Calculated properties

When Hg₄SeTeS₂ (Pmm2) is calculated with DFT (LDA), the mixing energy relative to Hg₄SeTe₃ and Hg₄SeS₃ in the Pmm2 structure is 15.12 meV/atom.